{"formula": "In3Ga3P2As4", "sg": "P3m1", "case": "neutral Ga vacancy (site 2 of 3), 48-atom cell, from the pure elements", "xc": "r2SCAN+D3(BJ)-ATM", "remark": "doubtful", "defect formation enthalpy ΔH_f [eV]": 3.50}
{"formula": "Mn6Co5Ga", "sg": "Cmmm", "case": "(010) surface, 18.1 Å film", "xc": "PET-OMat-S (machine-learned potential)", "surface energy σ [J/m2]": 2.33}
{"formula": "Pd6FeW", "sg": "P4/mmm, #123", "case": "Ni replacing Fe, 1 out of 4", "xc": "PBEsol", "remark": "doubtful", "energy of substitution [eV]": -0.10}
{"formula": "In3Ga2P4Sb", "sg": "P1", "case": "neutral Ga interstitial, 40-atom cell, from the pure elements", "xc": "PBEsol", "remark": "doubtful", "defect formation enthalpy ΔH_f [eV]": 2.06}
{"formula": "AlAu2", "sg": "Cmc21, #36", "experimental value": "AlAu2 (phase not stated): formation enthalpy -25 kcal/mol (298 K)", "xc": "AM05", "remark": "doubtful: it includes the strain energy of another functional's geometry", "formation energy [eV/atom]": -0.34}
{"formula": "GaInNAs (110)", "sg": "Pmc21, #26", "case": "film thickness 16.4 Å", "xc": "LDA", "remark": "doubtful: it includes the strain energy of another functional's geometry", "surface energy σ [J/m2]": 0.75}
{"formula": "In2Sb2Se3Te3", "sg": "C2/m", "case": "sheet, 2 layers", "xc": "HSE12", "calculated smallest direct gap [eV]": 1.371}
{"formula": "ZnCa3 (010)", "sg": "Pnma, #62", "case": "film thickness 9.9 Å", "xc": "HSE06", "calculated energy gap [eV]": 0.00}
{"formula": "Pd2WNbSi2", "sg": "P21/m, #11", "xc": "r²SCAN", "lattice constant a [Å]": 6.447, "b-axis length [Å]": 3.678, "unit cell dimension c [Å]": 7.456}
{"formula": "Al2InTiN4", "sg": "Pm, #6", "xc": "PET-OMat-S (machine-learned potential)", "cell volume per atom [Å^3/atom]": 12.4}
{"formula": "SnAuPd6", "sg": "P-6m2, #187", "xc": "HSE06", "cell volume per atom [Å^3/atom]": 15.8}
{"formula": "chromium silicon telluride (CrSiTe3)", "sg": "R-3, #148", "case": "Ge replacing Si, 1 out of 6", "xc": "r2SCAN+D3(BJ)", "energy of substitution [eV]": 0.13}
{"formula": "BaLaZnNbO6", "sg": "P1", "case": "F substituting for O (site 3 of 6), 1 in 24", "xc": "HISS", "net spin magnetisation per cell [μB]": 1, "largest single-site spin moment (m_max) [μB]": 0.532}
{"formula": "CoTiSi", "sg": "P31m, #157", "xc": "r2SCAN+rVV10+SOC", "mean density of states in a window of roughly ±0.4 eV centred on E_F [states/eV per atom]": 0.621}
{"formula": "Pt7Ag2", "sg": "P-31m", "case": "(0001) surface, 6.9 Å film", "xc": "WC", "calculated energy gap [eV]": 0.00}
{"formula": "SnCa3Se4", "sg": "Cmmm, #65", "case": "neutral interstitial O atom, 32-site supercell", "xc": "HSE06", "calculated widest DOS gap near the Fermi level E_F [eV]": 1.952, "calculated highest occupied to lowest unoccupied eigenvalue gap [eV]": 1.952}
{"formula": "Bi2RuSc6", "sg": "P-62m, #189", "case": "neutral Ru-on-Bi antisite, 27-site supercell", "xc": "LDA", "mean density of states in a window of roughly ±0.4 eV centred on E_F [states/eV per atom]": 1.051}
{"formula": "ReSnNb2Se8", "sg": "Cm, #8", "xc": "rev-vdW-DF2", "crystallographic density D_x [g/cm³]": 6.885, "average nearest-neighbor distance [Å]": 2.585, "lattice constant a [Å]": 12.84, "b-axis length [Å]": 3.428, "unit cell dimension c [Å]": 12.51, "β (conventional cell) [degrees]": 100.5}
{"formula": "MoWTa6 (100)", "sg": "I4/mmm, #139", "case": "film thickness 6.9 Å", "xc": "PBEsol", "calculated energy gap [eV]": 0.00}
{"formula": "WGe2", "sg": "I4/mmm", "case": "(101) surface, 15.3 Å film", "xc": "HSEsol", "remark": "doubtful: it includes the strain energy of another functional's geometry", "surface energy σ [J/m2]": 1.92}
{"formula": "In3VO4", "sg": "Imm2", "xc": "PBEsol", "directional harmonic mean hole mass ⟨1/m_h*⟩⁻¹ [m₀]": 0.374}
{"formula": "BaGa2O4", "sg": "Cc", "case": "Sn substituting for Ga (site 1 of 2), 1 in 8", "xc": "r2SCAN-L", "remark": "doubtful: it includes the strain energy of another functional's geometry", "energy of substitution [eV]": 1.77}
{"formula": "L12 trinickel silicide", "xc": "r²SCAN", "mean density of states in a window of roughly ±0.4 eV centred on E_F [states/eV per atom]": 0.608}
{"formula": "PdZr6Te2 (10-10)", "sg": "P-62m, #189", "case": "film thickness 20.0 Å", "xc": "HSE06", "mean density of states in a window of roughly ±0.2 eV centred on E_F [states/eV per atom]": 0.653}